First-principles data

* isolated In adatom on Os(0001) at an A step (square microfacet): r²SCAN+rVV10 (remark: this method missed its lab check on barriers) upper-terrace diffusion barrier (hopping) 0.059 eV, energy barrier for hops parallel to the step, at its lower edge 0.495 eV, E_ES (hopping), descent saddle relative to terrace saddle 0.086 eV
* one adsorbed Ti atom at a B-type step (triangular, {111}-like step face) on Ti(0001): RPBE (remark: the same calculation in r2SCAN+rVV10 missed its lab check on barriers; functionals disagree on its spin) upper-terrace diffusion barrier (hopping) 0.023 eV, energy barrier for hops parallel to the step, at its lower edge 0.156 eV, E_a for step descent by hopping (initial state at the upper step edge) 1.270 eV, E_ES (hopping), descent saddle relative to terrace saddle 1.130 eV, E_ex for descent of the step (from the upper edge) 0.411 eV, Ehrlich–Schwöbel barrier via atomic exchange (saddle-point energy at the step minus that on the terrace) 0.270 eV
* isolated Sn(ads) at step B (triangular microfacet) of Pt(111): DFT-PBEsol (remark: the same calculation in r2SCAN+rVV10 missed its lab check on barriers) upper-terrace diffusion barrier (hopping) 0.208 eV, energy barrier for hops parallel to the step, at its lower edge 0.403 eV, E_a for step descent by hopping (initial state at the upper step edge) 0.431 eV, E_ES (hopping), descent saddle relative to terrace saddle 0.319 eV, E_ex for descent of the step (from the upper edge) 0.766 eV, Ehrlich–Schwöbel barrier via atomic exchange (saddle-point energy at the step minus that on the terrace) 0.654 eV
* Sb adatom at a close-packed Nb(110) step: DFT-PBEsol (remark: the same calculation in r2SCAN+rVV10 missed its lab check on barriers) upper-terrace diffusion barrier (hopping) 0.363 eV, energy barrier for hops parallel to the step, at its lower edge 0.581 eV, E_a for step descent by hopping (initial state at the upper step edge) 1.094 eV, E_ES (hopping), descent saddle relative to terrace saddle 0.747 eV, E_ex for descent of the step (from the upper edge) 0.701 eV, Ehrlich–Schwöbel barrier via atomic exchange (saddle-point energy at the step minus that on the terrace) 0.354 eV
* Fe adatom at a close-packed Cu(100) step: r²SCAN+rVV10 (remark: this method missed its lab check on barriers) upper-terrace diffusion barrier (hopping) 0.548 eV, energy barrier for hops parallel to the step, at its lower edge 0.316 eV, E_a for step descent by hopping (initial state at the upper step edge) 0.949 eV, E_ES (hopping), descent saddle relative to terrace saddle 0.508 eV, E_ex for descent of the step (from the upper edge) 0.522 eV, Ehrlich–Schwöbel barrier via atomic exchange (saddle-point energy at the step minus that on the terrace) 0.081 eV
* Al adatom at a close-packed Ir(100) step: r²SCAN+rVV10 (remark: this method missed its lab check on barriers) upper-terrace diffusion barrier (hopping) 1.167 eV, energy barrier for hops parallel to the step, at its lower edge 0.800 eV, E_a for step descent by hopping (initial state at the upper step edge) 1.445 eV, E_ES (hopping), descent saddle relative to terrace saddle 0.365 eV, E_ex for descent of the step (from the upper edge) 1.659 eV, Ehrlich–Schwöbel barrier via atomic exchange (saddle-point energy at the step minus that on the terrace) 0.580 eV
* a single Pd adatom at a close-packed step of Rh(100): r²SCAN+rVV10 (remark: this method missed its lab check on barriers; the program warned about an electronic state; the slab's magnetism may be an artefact) upper-terrace diffusion barrier (hopping) 0.820 eV, energy barrier for hops parallel to the step, at its lower edge 0.528 eV, E_a for step descent by hopping (initial state at the upper step edge) 1.143 eV, E_ES (hopping), descent saddle relative to terrace saddle 0.372 eV, E_ex for descent of the step (from the upper edge) 1.308 eV, Ehrlich–Schwöbel barrier via atomic exchange (saddle-point energy at the step minus that on the terrace) 0.538 eV
* isolated Zn(ads) at step B (triangular microfacet) of Hf(0001): DFT-PBEsol (remark: the same calculation in r2SCAN+rVV10 missed its lab check on barriers) upper-terrace diffusion barrier (hopping) 0.202 eV, energy barrier for hops parallel to the step, at its lower edge 0.391 eV, E_a for step descent by hopping (initial state at the upper step edge) 0.634 eV, E_ES (hopping), descent saddle relative to terrace saddle 0.484 eV, E_ex for descent of the step (from the upper edge) 0.582 eV, Ehrlich–Schwöbel barrier via atomic exchange (saddle-point energy at the step minus that on the terrace) 0.432 eV
* a single Nb adatom at a B step (with a triangular microfacet) of Pd(111): r²SCAN+rVV10 (remark: this method missed its lab check on barriers; the adatom is metastable, as it's lower once it enters or rearranges the surface; the slab's magnetism may be an artefact) upper-terrace diffusion barrier (hopping) 0.034 eV, energy barrier for hops parallel to the step, at its lower edge 0.423 eV, E_a for step descent by hopping (initial state at the upper step edge) 1.392 eV, E_ES (hopping), descent saddle relative to terrace saddle 1.358 eV, E_ex for descent of the step (from the upper edge) 0.123 eV, Ehrlich–Schwöbel barrier via atomic exchange (saddle-point energy at the step minus that on the terrace) 0.089 eV
* a single Co adatom at an A step (with a square microfacet) of Zr(0001): r²SCAN+rVV10 (remark: this method missed its lab check on barriers; functionals disagree on its spin; the slab's magnetism may be an artefact) upper-terrace diffusion barrier (hopping) 0.229 eV, energy barrier for hops parallel to the step, at its lower edge 0.833 eV, E_a for step descent by hopping (initial state at the upper step edge) 0.232 eV, E_ES (hopping), descent saddle relative to terrace saddle -0.109 eV, E_ex for descent of the step (from the upper edge) 0.232 eV, Ehrlich–Schwöbel barrier via atomic exchange (saddle-point energy at the step minus that on the terrace) -0.109 eV
* a single Cu adatom at a B step (with a triangular microfacet) of Zn(0001): DFT-PBEsol (remark: the same calculation in r2SCAN+rVV10 missed its lab check on barriers) upper-terrace diffusion barrier (hopping) 0.041 eV, energy barrier for hops parallel to the step, at its lower edge 0.358 eV, E_a for step descent by hopping (initial state at the upper step edge) 0.068 eV, E_ES (hopping), descent saddle relative to terrace saddle 0.027 eV, E_ex for descent of the step (from the upper edge) 0.030 eV, Ehrlich–Schwöbel barrier via atomic exchange (saddle-point energy at the step minus that on the terrace) -0.011 eV
* isolated Zr(ads) at step B (triangular microfacet) of Ru(0001): DFT-PBEsol (remark: the same calculation in r2SCAN+rVV10 missed its lab check on barriers) upper-terrace diffusion barrier (hopping) 0.381 eV, energy barrier for hops parallel to the step, at its lower edge 0.273 eV, E_a for step descent by hopping (initial state at the upper step edge) 0.982 eV, E_ES (hopping), descent saddle relative to terrace saddle 0.829 eV, E_ex for descent of the step (from the upper edge) 0.750 eV, Ehrlich–Schwöbel barrier via atomic exchange (saddle-point energy at the step minus that on the terrace) 0.597 eV